r2SCAN+rVV10 run on C9H14N4O4 (space group P21) finished: mean atoms-in-molecules (AIM) basin volume for C = 6.9 Å^3, mean atoms-in-molecules (AIM) basin volume for H = 4.9 Å^3, mean atoms-in-molecules (AIM) basin volume for O = 15.7 Å^3, mean atoms-in-molecules (AIM) basin volume for N = 14.1 Å^3
r2SCAN+U run on CuAg2F6 (space group P21/c) finished: mean atoms-in-molecules (AIM) basin volume for Ag = 15.6 Å^3, mean atoms-in-molecules (AIM) basin volume for Cu = 9.6 Å^3, mean atoms-in-molecules (AIM) basin volume for F = 13.8 Å^3